Calculations on monoclinic Al4 Mg2 Sr3 (space group C2/m, no. 12) with r²SCAN yield a real permittivity ε′ at 633 nm of -2.5 and an ε″(633 nm) of 18.

Calculations on hexagonal Ge1 In3 La3 Rh2 (space group P-62m, no. 189) with r²SCAN yield a real permittivity ε′ at 633 nm of 6.9 and an ε″(633 nm) of 26.

With r²SCAN, we obtain for orthorhombic Cu1 Pd1 Rh1 Se4 (space group Imma, no. 74) a real permittivity ε′ at 633 nm of 8.3 and an ε″(633 nm) of 16.

With r²SCAN, we obtain for orthorhombic Cu3 La2 Pd1 (space group Fmmm, no. 69) a real permittivity ε′ at 633 nm of -4.4 and an ε″(633 nm) of 7.7.

With r²SCAN, we obtain for rhombohedral In4 Pd1 Pt2 (space group R-3m, no. 166) a real permittivity ε′ at 633 nm of -8.8 and an ε″(633 nm) of 11.

Calculations on orthorhombic Ag1 Mg1 Te2 (space group Amm2, no. 38) with r2SCAN+rVV10 yield a real permittivity ε′ at 633 nm of 0.84 and an ε″(633 nm) of 2.6.

Calculations on hexagonal Bi1 C1 Ti2 (space group P63/mmc, no. 194) with r²SCAN yield a real permittivity ε′ at 633 nm of -2.8 and an ε″(633 nm) of 19.

Calculations on La2Mg3Ni2Ga (space group Cm) with r²SCAN yield a real permittivity ε′ at 633 nm of -1.0 and an ε″(633 nm) of 27.

With r²SCAN, we obtain for orthorhombic Ir1 Ni3 (space group Pmm2, no. 25) a real permittivity ε′ at 633 nm of -15 and an ε″(633 nm) of 31.

With r²SCAN, we obtain for MnAl2 (space group Cmmm) a real permittivity ε′ at 633 nm of 0.64 and an ε″(633 nm) of 31.

Calculations on tetragonal Mg1 Ni3 Zn2 (space group P4/mmm, no. 123) with r²SCAN yield a real permittivity ε′ at 633 nm of -8.5 and an ε″(633 nm) of 14.

Calculations on FeCo3 (space group Imma) with r²SCAN yield a real permittivity ε′ at 633 nm of -0.64 and an ε″(633 nm) of 15.

With r²SCAN, we obtain for cubic P6 Pd21 Sn2 (space group Fm-3m, no. 225) a real permittivity ε′ at 633 nm of -4.8 and an ε″(633 nm) of 20.

With r²SCAN, we obtain for cubic Fe2 Ga1 Rh1 (space group F-43m, no. 216) a real permittivity ε′ at 633 nm of -7.2 and an ε″(633 nm) of 25.

With r2SCAN+rVV10, we obtain for monoclinic S4 Ta1 Zr1 (space group P2/m, no. 10) a real permittivity ε′ at 633 nm of 9.2 and an ε″(633 nm) of 7.5.

With r²SCAN, we obtain for tetragonal Mg2 Rh2 Ru1 Sc5 (space group P4/mbm, no. 127) a real permittivity ε′ at 633 nm of -5.2 and an ε″(633 nm) of 17.